Calculated properties

antifluorite Rb2Te (space group Fm-3m); HSE06 hybrid DFT; calculated band gap: 2.71 eV [measured: Rb2Te (phase not stated): band gap = 3.3 eV]
PdTe2 (space group Cmce); HSE06 hybrid DFT; calculated band gap: 0.00 eV [measured: PdTe2 (C6, P-3m1): band gap = 0 eV (a metal, no gap)]
SrPdSi (space group P21/c); HSE06 hybrid DFT; calculated band gap: 0.00 eV
GaMo$_4$Se$_4$S$_4$ (space group No. 216); HSE06 hybrid DFT; calculated band gap: 0.99 eV
CoBe12 (space group I4/mmm); r2SCAN meta-GGA; calculated band gap: 0.00 eV
CoNiGa2 (space group Cmcm); r2SCAN meta-GGA; calculated band gap: 0.00 eV
RaPuBr$_6$ (space group No. 148); r²SCAN+rVV10; calculated band gap: 0.97 eV
Fr$_2$CoF$_6$ (space group No. 225); HSE06 hybrid DFT; calculated band gap: 3.71 eV